In0.125Al0.4375Ga0.4375As/AlAs on AlAs(001) was studied in HSE06+SOC, where its conduction band offset ΔE$_{c}$ (positive if lower in the first layer) equals -0.135 eV, its valence band offset ΔE$_{v}$ (positive if lower in the second layer) equals 0.390 eV, its calculated band gap of the first layer equals 1.738 eV and its calculated band gap of the second layer equals 1.992 eV. PbSnO3/LaGa0.5Y0.5O3 on PbSnO3(001) was studied in a dielectric-dependent hybrid+SOC (remark: this method failed a lab check: barrier for electrons), where its conduction band offset ΔE$_{c}$ (positive if lower in the first layer) equals 2.945 eV. the interface of In$_{0.1875}$Ga$_{0.8125}$P with Al$_{0.9375}$Ga$_{0.0625}$As$_{0.3125}$P$_{0.6875}$ (substrate: In$_{0.1875}$Ga$_{0.8125}$P(001)) was studied in HSE06+SOC, where its conduction band offset ΔE$_{c}$ (positive if lower in the first layer) equals -0.466 eV, its valence band offset ΔE$_{v}$ (positive if lower in the second layer) equals 0.361 eV, its calculated band gap of the first layer equals 2.201 eV and its calculated band gap of the second layer equals 2.097 eV. Within HSE06+SOC, the interface of In$_{0.8125}$Ga$_{0.1875}$As$_{0.9375}$Sb$_{0.0625}$ with In$_{0.3125}$Al$_{0.6875}$As$_{0.75}$Sb$_{0.25}$ (substrate: InAs(001)) is found to have a conduction band offset ΔE$_{c}$ (positive if lower in the first layer) of 0.892 eV, a valence band offset ΔE$_{v}$ (positive if lower in the second layer) of 0.042 eV, a calculated band gap of the first layer of 0.217 eV and a calculated band gap of the second layer of 1.152 eV. the interface of In$_{0.375}$Al$_{0.1875}$Ga$_{0.4375}$As with Al$_{0.4375}$Ga$_{0.5625}$As$_{0.4375}$Sb$_{0.5625}$ (substrate: InP(001)) was studied in HSE06+SOC, where its conduction band offset ΔE$_{c}$ (positive if lower in the first layer) equals 0.668 eV, its valence band offset ΔE$_{v}$ (positive if lower in the second layer) equals -0.311 eV, its calculated band gap of the first layer equals 0.926 eV and its calculated band gap of the second layer equals 1.284 eV. the interface of Al$_{0.9375}$Ga$_{0.0625}$As$_{0.125}$Sb$_{0.875}$ with Al$_{0.0625}$Ga$_{0.9375}$Sb (substrate: InAs$_{0.8125}$Sb$_{0.1875}$(001)) was studied in HSE06+SOC, where its conduction band offset ΔE$_{c}$ (positive if lower in the first layer) equals -0.404 eV, its valence band offset ΔE$_{v}$ (positive if lower in the second layer) equals -0.448 eV, its calculated band gap of the first layer equals 1.371 eV and its calculated band gap of the second layer equals 0.518 eV. Within a dielectric-dependent hybrid+SOC, the interface of Ba$_{0.5}$Ca$_{0.5}$Sn$_{0.25}$Ti$_{0.75}$O$_{3}$ with La$_{0.5}$Y$_{0.5}$ScO$_{3}$ (substrate: SrTiO$_{3}$(001)) (remark: this method failed a lab check: barrier for electrons) is found to have a conduction band offset ΔE$_{c}$ (positive if lower in the first layer) of 2.726 eV. Within HSE06+SOC, the interface of Zn$_{0.8125}$Cd$_{0.1875}$S with ZnSe$_{0.75}$Te$_{0.25}$ (substrate: GaAs(001)) is found to have a conduction band offset ΔE$_{c}$ (positive if lower in the first layer) of 0.097 eV, a valence band offset ΔE$_{v}$ (positive if lower in the second layer) of -0.951 eV, a calculated band gap of the first layer of 2.786 eV and a calculated band gap of the second layer of 1.932 eV.